gaseous SnCl2(PMe3) | PBE0-D3(BJ) | molecular dipole moment 6.73 D | highest occupied molecular orbital (HOMO) energy -6.63 eV | calculated ΔE_HOMO-LUMO 5.47 eV | zero-point vibrational energy (ZPVE) 305.5 kJ/mol | entropy at 298 K and standard pressure 467 J/(mol K) | harmonic vibrational frequency of the most intense IR band 976 1/cm
one H atom captured in an O vacancy in a-InGaZnO_x (In:Ga:Zn = 5:1:6), avg. of 7 sites, NN = 2 In + 2 Zn, εF at CBM, vs. 1/2 O2 and 1/2 H2 | HSE06 hybrid DFT (remark: a learned potential made the glass; not checked against measurements) | formation energy in charge state +1 2.67 eV